{"compound": "Pt4Ni5", "space_group": "C2/m", "method": "EAM (force field)", "mean atomic volume [Å^3/atom]": 12}